Computed values

## CdThV2O8 (space group I-4m2, No. 119)
r2SCAN results
average net Bader charge per Cd atom: 1.47 e
average net Bader charge per Th atom: 2.88 e
average net Bader charge per V atom: 2.27 e
average net Bader charge per O atom: -1.11 e

## SrTi2Ir2 (space group I4/mmm, No. 139)
r2SCAN results
average net Bader charge per Sr atom: 1.34 e
average net Bader charge per Ti atom: 1.36 e
average net Bader charge per Ir atom: -2.04 e